DFT results

Calculations on HfWO$_{4}$ (I$\bar{4}$m2) (lattice parameters set to HfTiO$_{4}$ values) with DFT (LDA) yield a mean density of states in a window of roughly ±0.2 eV centred on E$_{F}$ of 0.579 states/eV per atom.
With PET-OMat-S (machine-learned potential), we obtain for K2PtSeS (Pmmm) (-2.4% biaxial strain in the (001) plane) a lowest zone-center optical phonon frequency (negative if imaginary) of 32.69 cm^-1.
Calculations on vanadium(V) oxide (I4/mmm) (lattice parameters set to Ta$_{2}$O$_{5}$ values) with optB88-vdW yield a magnetic moment of 0.00 Bohr magnetons per atom.
Calculations on InBNP (P$\bar{6}$m2) with rev-vdW-DF2 yield a mean atomic volume of 17.3 Å³/atom.